Calculated properties

Q: What does TASK on r²SCAN+rVV10 geometries give for a shorted capacitor of polar (Pca21) Hf0.5Zr0.5O2 (001) between Ti-ended TiN(111) electrodes (8 cation planes thick, ordered alloy, rock-salt TiN strained to fit the film, abrupt single-domain model, polarization counted from cubic fluorite, with 1/6 O removed for each outermost cation at its top interface) (remark: not checked against measurements; a band edge is near the Fermi level in r2SCAN+rVV10, so carriers may spill into the film; electrons in the film probably pin an interface's barrier; such voltages were far off in lab checks, mostly with the wrong sign)?
A: The built-in potential V_bi (n-type Schottky barrier at the top electrode minus that at the bottom, at D = 0) is -0.06 V.